DFT results

rev-vdW-DF2//r²SCAN+rVV10 predicts that the reaction Zr* + 4 F* + 2 HNMe2(g) → Zr vacancy + ZrF2(NMe2)2(g) + 2 HF(g) at a top Zr atom (originally bonded to 6 F) on (1̄11) face of β-ZrF₄ (1.80 nm² cell) (remark: r2SCAN+rVV10 missed its lab check on which materials etch) has an overall reaction energy per removed atom of 4.25 eV. RPBE gives a single Re adatom on the Zn(0001) surface (remark: the same calculation in r2SCAN+rVV10 missed its lab check on barriers; functionals disagree on its spin) an adatom migration barrier for hopping in the most favorable direction of 1.063 eV. r²SCAN+rVV10 predicts that the reaction Mn* + 2 Cl* + 2 C2H6(g) → Mn vacancy + Mn(C2H5)2(g) + 2 HCl(g) at a top Mn atom (originally bonded to 5 Cl) on MnCl2(10-14) (1.58 nm² cell) (remark: this method missed its lab check on which materials etch) has an overall reaction energy per removed atom of 7.52 eV. LAK on r²SCAN geometries gives an O atom (bonded to 2 In and 2 Zn; 3.40 Å from the defect) at an O vacancy (charge 0; the missing O was bonded to 4 Zn; nearest metals Zn at 1.6 Å, Zn at 1.7 Å, Zn at 1.8 Å, Zn at 2.0 Å and Zn at 3.4 Å) in a-In-Zn-O (cation ratio In:Zn = 1:5) (remark: such values missed their lab check; a learned potential made the glass) a ¹⁷O NMR quadrupolar coupling parameter C_Q of 1.80 MHz. r2SCAN gives an O atom (bonded to 2 Ga and 1 Zn; 3.24 Å from the defect) at interstitial H (charge +1; as a hydroxyl; nearest metals Zn at 2.2 Å, Zn at 2.4 Å, In at 2.6 Å, Zn at 2.6 Å and Ga at 2.9 Å) in amorphous In-Ga-Zn oxide (In:Ga:Zn = 1:3:2) (remark: not checked against measurements; a learned potential made the glass; without the cell's charged background, about 0.2 eV higher per unit of positive charge; with the core hole its sign may differ) an O 1s binding energy shift in the initial-state approximation, relative to the O mean in the pristine film of 0.36 eV and an initial-state chemical shift of the O 1s XPS binding energy from the same atom's defect-free value of 0.08 eV. BEEF-vdW on rescaled rev-vdW-DF2 geometries predicts that Zr-doped Cu(110) (one substitutional dopant, site 3.7 Å below the surface) (remark: the same calculation in rev-vdW-DF2 missed its lab check on pure metals) has an E_f(Zr_Cu) with respect to solid Zr and Cu of 0.45 eV. rev-vdW-DF2 gives MoHCp2 adsorbed on Si-terminated Mo5Si3(110) (remark: this method missed its lab check) a formation energy, ΔE_form, using solid Mo, CH₄ gas and H₂ gas as references of 9.91 eV. harmonic transition-state theory on rev-vdW-DF2 predicts that the reaction AlCpI* → AlI* + (Cp)* on Al-terminated NiAl(100) (remark: this method missed its lab check on barriers; an adsorbate's ring lies on the surface, and has nearly left its metal; the barrier may be far too high, as the path may not begin at the reactant's lowest pose; further bonds break past the saddle) has a log₁₀ of the forward rate constant kf (s⁻¹) at 200 °C of 6.9, a log₁₀ of the forward rate constant kf (s⁻¹) at 300 °C of 8.0 and a log₁₀ of the forward rate constant kf (s⁻¹) at 400 °C of 8.8. PBEsol predicts that rutile TiO2 with 4 V for Ti and 1 Ti vacancy in 12 formula units (lowest arrangement found, stress-free, space group P1, the ideal rutile cell's axes a ≤ b) (remark: not checked against measurements; undoped rutile TiO2 comes out much too soft; includes local shifts around the defects) has an average Ti polar off-centering along a of 0.013 Å, an average polar shift of Ti in the b direction of 0.066 Å and a mean Ti polar displacement ⟨uc⟩ of 0.037 Å. RPBE on rescaled rev-vdW-DF2 geometries gives Mg in place of one Si atom 2.7 Å below the Si-terminated hexagonal MoSi2(10-11) surface (remark: the same calculation in rev-vdW-DF2 missed its lab check on pure metals) an E_f(Mg_Si) with respect to solid Mg and Si of 1.25 eV and an E_seg (vs. equivalent site 4.5 Å deep, negative when this site is preferred) of -0.13 eV. r²SCAN with semicore states predicts that an O atom (bonded to 2 In and 1 Ga at 1.85 to 2.15 Å) in a-In-Ga-O (cation ratio In:Ga = 2:1) (defect-free, quenched sample 5) (remark: such values missed their lab check; a learned potential made the glass) has a ¹⁷O NMR quadrupolar coupling parameter C_Q of 5.98 MHz. LC-ωPBE-D3(BJ)/SMD//B3LYP-D4 gives the aqueous cleavage of the Si-O bond of SiF-O at a bridgehead of the cage Si(OSiH2O)3SiH (a cluster model of SiO2) by HF (3 further explicit waters, etchant at 1 mol/L, associative path) (remark: this method missed its lab check; the change with temperature is unreliable) a log10 k (Eyring, per bond, k in s⁻¹, 80 °C, 1 M etchant) of 2.8. PBEsol on HSE06 geometries predicts that a Mg_Hf-Ta_Hf pair in monoclinic hafnium oxide (charge -2, spin 1/2, about C1 symmetry, nucleus: Hf with 7 O at 2.05 to 2.24 Å, 3.43 Å from the atom with the most spin) has a N↑ − N↓ in the atom's Voronoi cell of 0.012 electrons. RPBE ΔSCF on r²SCAN+rVV10 geometries predicts that a surface Al atom (bonded to 6 Al, and to F of the adsorbate; 0.3 Å above the adsorbate-free surface's top heavy atom; one of 2 alike) beside the adsorbed product of the step WF6 → WF5* + F* on bare (111)-oriented aluminum surface (coverage 0.91 per nm²) (remark: its lab check passed, but had no case like this; the product may have lower forms) has an Al 2p3/2 core-level binding energy relative to EF (calibrated against one experimental peak) of 73.29 eV and an Al 2p3/2 BE shift from the substrate signal of 0.65 eV. ωB97M-V//ωB97X-D3(BJ) gives the gas-phase ion-pair formation e⁻ + GeMe3(dmp) → GeMe2(dmp)⁺ + CH3⁻ + e⁻ (dmp: 3-dimethylaminopropyl) (remark: not checked against measurements) a thermochemical reaction threshold ΔE(0 K) of 7.39 eV. r2SCAN gives a Zn atom (neighbours O at 1.95, 1.96, 2.01 and 2.06 Å; nearest metal Zn at 3.00 Å) in amorphous In-Ga-Zn oxide (In:Ga:Zn = 1:2:1) (defect-free, quenched sample 8) (remark: not checked against measurements; a learned potential made the glass) a Zn 1s binding energy shift in the initial-state approximation, relative to the Zn mean in the pristine film of 0.11 eV. r2SCAN gives InAlP2 (P-4m2) with C on 3.12% of the P sites (6.8×10²⁰ cm⁻³) (ordered alloy, periodic array of neutral dopants, at the undoped r2SCAN lattice) (remark: not checked against measurements) a (E_VBM − EF)_SOC − (E_VBM − EF)_noSOC for the rigid-band pristine host with the same number of holes of 0.025 eV. optB88-vdW//rev-vdW-DF2 gives Si₃H₈* → SiH₃SiHSiH₃* + H* on the Si-terminated NiSi₂(111) surface with 7.8 CO/nm² preadsorbed (1.15 nm² cell) (remark: the same calculation in rev-vdW-DF2 missed its lab check on clean surfaces' barriers; the layer has a lower arrangement that the search missed; counts from the reactant's rearranged layer; the top may be too high, as its layer is in a higher form than the reactant's; the layer is metastable) a TS energy vs. gas-phase reactant of -0.21 eV and a ΔETS relative to the clean surface (gas-phase reference for both) of -0.12 eV. r²SCAN+rVV10 gives the reaction Ba* + TMEDA(g) → Ba(TMEDA)* (TMEDA = tetramethylethylenediamine) at a top Ba atom (originally bonded to 7 F) on BaF₂(111) facet (1.48 nm² cell) (remark: not checked against measurements) a ligand uptake energy (negative = exothermic) of -0.94 eV. DD-RSH-CAM predicts that interstitial Pd in As2Se3 (C2/m) (remark: a lower state may be missing; less sure for a partly filled d or f shell; a charge may not be stable; this method missed its lab check) has a (+2/+1) thermodynamic transition level above the valence band edge of 0.17 eV, a (+2/+1) thermodynamic transition level below the conduction band edge of 0.77 eV, a (+1/0) thermodynamic transition level above the valence band edge of 0.26 eV and a (+1/0) thermodynamic transition level below the conduction band edge of 0.68 eV. DD-RSH-CAM predicts that the Te_Se defect in cubic ordered Mg₀.₂₅Zn₀.₇₅Se (No. 215) (an ordered alloy) (remark: a charge may not be stable; a further charge may be stable) has a highest stable charge state of 2 e and a lowest stable charge state of 0.00 e. r²SCAN+rVV10//rev-vdW-DF2 gives BH2 adsorbed on Ir(211) precovered with 14.6 F per nm² (1.09 nm² cell) (remark: the same calculation in rev-vdW-DF2 missed its lab check on clean surfaces; the layer rearranges into a higher form than its reference, and a lower one may exist; an adsorbed state may be short-lived; the layer has a lower arrangement that the search missed) a change in adsorption energy relative to the clean surface (positive = weaker binding) of 0.43 eV. r2SCAN predicts that an O atom (bonded to 3 Ga; 2.61 Å from the defect) at an O vacancy with one H 2.5 Å away (charge -1; as H on metal; the missing O was bonded to 3 Ga; the metals nearest to the vacant site are Ga at 1.1 Å, Ga at 1.6 Å, Ga at 2.5 Å, Ga at 3.1 Å and Ga at 3.4 Å) in non-crystalline Ga₂O₃ (remark: not checked against measurements; a learned potential made the glass; metals trap two of the electrons; without the cell's charged background, about 0.2 eV higher per unit of positive charge; with the core hole its sign may differ) has an O 1s binding energy shift in the initial-state approximation, relative to the O mean in the pristine film of -0.11 eV and an initial-state chemical shift of the O 1s XPS binding energy from the same atom's defect-free value of 0.02 eV. rev-vdW-DF2 predicts that Si₃H₈* → SiH₃SiH₂SiH₂* + H* on Si-terminated C54-TiSi₂(111) with 8.8 Br/nm² preadsorbed (1.36 nm² cell) (remark: this method missed its lab check on clean surfaces' barriers; the layer has a lower arrangement that the search missed; the surface itself rearranges; counts from the reactant's rearranged layer; the top may be too high, as its layer is in a higher form than the reactant's; the search may have missed a lower arrangement of the layer; may include a further rebuilding of the surface; the layer is metastable; it binds differently on the clean surface) has a ΔETS relative to the clean surface (gas-phase reference for both) of 2.47 eV.